{"compound": "intermetallic La7In", "space_group": "No. 225", "system": "neutral In_La center (next to 2 In and 10 La), 32-atom cell", "method": "DFT (LDA)", "DOS within ~0.4 eV of EF [states/eV per atom]": 1.339}
{"compound": "CHf2N3Nb2", "space_group": "No. 10", "system": "neutral V_C center, 32-atom cell", "method": "DFT-PBEsol", "DOS within ~0.4 eV of EF [states/eV per atom]": 0.383}
{"compound": "intermetallic Ca6PdAu5", "space_group": "No. 12", "system": "Ba_Ca center (next to 6 Au and 2 Pd), 1 in 18", "method": "WC", "DOS within ~0.4 eV of EF [states/eV per atom]": 0.568}
{"compound": "A15 IrTi3", "system": "Mg_Ir center, 12.5% Mg", "method": "DFT (r2SCAN)", "DOS within ~0.4 eV of EF [states/eV per atom]": 1.266}
{"compound": "ordered Ba0.75Ca0.25RuO3", "space_group": "No. 38", "method": "DFT (r2SCAN)", "DOS within ~0.4 eV of EF [states/eV per atom]": 0.295, "spin polarization ratio near the Fermi energy [%]": -67.99, "highest spin magnetic moment among all atomic sites [μ_B]": 1.389}
{"compound": "intermetallic Ti3Sn", "space_group": "No. 221", "system": "vanadium on the Sn site, 1 in 8", "method": "HSEsol", "DOS within ~0.4 eV of EF [states/eV per atom]": 0.861}
{"compound": "La2Au2Ga", "space_group": "P4/mbm", "system": "Y substituting for La, 1 in 12", "method": "optPBE-vdW", "DOS within ~0.4 eV of EF [states/eV per atom]": 0.738}
{"compound": "hafnium niobium carbide (Hf5Nb4C6)", "space_group": "No. 1", "method": "hybrid DFT (HSE06)", "DOS within ~0.4 eV of EF [states/eV per atom]": 0.249}
{"compound": "magnesium titanium indium nitride (MgTi4InN2)", "space_group": "No. 187", "method": "r²SCAN+SOC", "DOS within ~0.4 eV of EF [states/eV per atom]": 0.536}
{"compound": "intermetallic CuGa5", "space_group": "No. 140", "system": "neutral Cu_i center, 24-atom cell", "method": "DFT (LDA)", "DOS within ~0.4 eV of EF [states/eV per atom]": 0.328}
{"compound": "intermetallic TiIrCoAl", "space_group": "No. 216", "method": "r²SCAN+rVV10", "DOS within ~0.4 eV of EF [states/eV per atom]": 0.294, "spin polarization ratio near the Fermi energy [%]": 96.37, "highest spin magnetic moment among all atomic sites [μ_B]": 1.287}
{"compound": "MgTiCu4", "space_group": "F-43m", "system": "neutral Mg vacancy, 24-atom cell", "method": "hybrid DFT (HSE06)", "DOS within ~0.4 eV of EF [states/eV per atom]": 0.470}
{"compound": "titanium copper hydride (Ti2CuH2)", "space_group": "No. 139", "system": "Au_Cu center, 1 in 5", "method": "AM05", "DOS within ~0.4 eV of EF [states/eV per atom]": 0.789}
{"compound": "scandium ruthenium germanide (Sc6Ru5Ge)", "space_group": "No. 71", "system": "neutral Ge_Ru center (site 3 of 3), 24-atom cell", "method": "hybrid DFT (HSE06)", "DOS within ~0.4 eV of EF [states/eV per atom]": 0.292}
{"compound": "niobium platinum germanide (NbPtGe)", "space_group": "No. 11", "method": "DFT-PBEsol", "DOS within ~0.4 eV of EF [states/eV per atom]": 0.636, "polycrystalline shear modulus in the Voigt-Reuss-Hill approximation [GPa]": 75.73, "E_VRH [GPa]": 203.2, "Hill-averaged Poisson ratio": 0.342, "longitudinal sound speed in the polycrystalline material [km s⁻¹]": 4.995, "vt (polycrystal) [km s⁻¹]": 2.447}
{"compound": "intermetallic RuPt2NiAl4", "space_group": "No. 139", "system": "Ag_Ni center, 1 in 4", "method": "DFT (r2SCAN)", "DOS within ~0.4 eV of EF [states/eV per atom]": 0.313}